First-principles data

a monoclinic TiAlNb2C4(010) slab (C2/m) (6.2 Å film) was studied in r2SCAN+SOC, where its work function Φ equals 3.82 eV. a tetragonal ZrTa4C5(110) slab (I4/mmm) (9.0 Å film) was studied in r2SCAN+SOC, where its work function Φ equals 3.36 eV. In experiments on Ta0.8Zr0.2C (alloy), the work function is 4.01 eV (polycrystal, 1800 K, effective work function for A = 120 A/cm2/K2, vacuum hot-pressed, thermionic emission). Within r²SCAN, a tetragonal TiMoN(100) slab (P4/nmm) (4.6 Å film) is found to have a work function Φ of 3.58 eV. Within N12, a monoclinic Ca2AgGaN(001) slab (P21/m) (22.1 Å film) is found to have a work function Φ of 2.33 eV. Within GGA-PBEsol, a monoclinic V2Pd5(100) slab (C2/c) (12.1 Å film) is found to have a work function Φ of 4.48 eV. Within r²SCAN, a monoclinic PdNiSn4(010) slab (P21/c) (7.0 Å film) (remark: doubtful: the cells may differ in a second way, such as a distortion that only some of them made, so their differences needn't come from the stated change) is found to have a work function Φ of 4.28 eV. The (11-20) surface of Be6NiZn (R-3m) (5.5 Å film) was studied in SG4, where its work function Φ equals 4.96 eV. a tetragonal TaRh2(001) slab (I41/amd) (12.0 Å film) was studied in optB86b-vdW, where its work function Φ equals 4.95 eV. a tetragonal Ag4Cu(101) slab (I4/m) (10.0 Å film) was studied in r2SCAN+SOC, where its work function Φ equals 3.99 eV. a rhombohedral CrB2(11-20) slab (R-3m) (5.8 Å film) was studied in r2SCAN+SOC (remark: doubtful), where its work function Φ equals 5.15 eV. In the lab, CrB2 (P6/mmm) shows a work function of 3.2 eV (298 K). Within r²SCAN, a (11-20) surface slab of Ba2AuCu (about 9 Å thick, with Pt for the outermost Au) is found to have a work function Φ of 2.53 eV. A (100) surface slab of CaFe2SiP (about 8 Å thick, with Sr for the outermost Ca) was studied in HSE (remark: doubtful), where its work function Φ equals 3.32 eV. Within vdW-DF2, a hexagonal Ca3Ag3As2Sb(10-10) slab (P-62m) (6.2 Å film) is found to have a work function Φ of 3.18 eV. Within DFT-LDA, a tetragonal TaAs2(101) slab (I4/mmm) (9.5 Å film) is found to have a work function Φ of 5.05 eV. a tetragonal Ir8Al(001) slab (I4/mmm) (7.7 Å film) was studied in GGA-PBEsol, where its work function Φ equals 5.48 eV. Within GGA-PBEsol, a tetragonal CaIrFeGe2(100) slab (I-4m2) (6.1 Å film) is found to have a work function Φ of 4.10 eV. a rhombohedral InAu2Sb(11-20) slab (R-3m) (10.4 Å film) was studied in r²SCAN, where its work function Φ equals 4.54 eV. a trigonal La2Au6Al(11-20) slab (P-3m1) (6.3 Å film) was studied in HSE, where its work function Φ equals 4.18 eV. Within r2SCAN+SOC, the (010) surface of Ag5BiTe6 (C2/m) (6.2 Å film) is found to have a work function Φ of 4.83 eV. Within DFT-LDA, an isolated sheet of monoclinic IrSnSe4 (C2/m) (2 layers) is found to have a work function Φ of 5.85 eV. a cubic MgScRhZn(110) slab (F-43m) (11.3 Å film) was studied in GGA-PBEsol, where its work function Φ equals 3.89 eV. The (110) surface of Fe5PtPd4 (P4/mmm) (7.6 Å film) was studied in GGA-PBEsol, where its work function Φ equals 4.76 eV. Within DFT-LDA, an isolated sheet of Ti2ZrMoSe8 (remark: doubtful) is found to have a work function Φ of 5.49 eV. Within GGA-PBEsol, a tetragonal TiNb(110) slab (P4/mmm) (14.5 Å film) is found to have a work function Φ of 4.75 eV. Within optPBE-vdW, substitutional Cl on the Se site (next to 2 Hf and 1 Te) in a sheet of HfTeSe4 (1 in 24) (remark: doubtful) is found to have a work function Φ of 4.70 eV. The (11-20) surface of hcp Sn (P63/mmc) (8.4 Å film) was studied in GGA-PBEsol, where its work function Φ equals 4.06 eV. In the lab, Sn (I41/amd) shows a work function of 4.38 eV (clean surface in vacuum). Within HSE, an orthorhombic Ca3Ag2Zn(100) slab (Cmmm) (10.2 Å film) is found to have a work function Φ of 2.74 eV. A (111) film of Pt (about 9 Å thick, with Co for the outermost Pt) was studied in HSE (remark: doubtful: the cells may be in different spin or electronic states, so their differences needn't come from the stated change), where its work function Φ equals 4.47 eV. The (100) surface of Zr2CSi (Pmn21) (4.8 Å film) was studied in r²SCAN, where its work function Φ equals 3.45 eV. Within GGA-PBEsol, a tetragonal W5Ir4Ni(110) slab (P4/mmm) (7.7 Å film) is found to have a work function Φ of 4.86 eV. a rhombohedral Sc4Ru2PdGa(11-20) slab (R-3m) (4.5 Å film) was studied in HSE, where its work function Φ equals 3.35 eV. Substitutional Sb on the Se site in a sheet of Zr2VSe6 (1 in 24) was studied in r²SCAN (remark: doubtful), where its work function Φ equals 5.55 eV.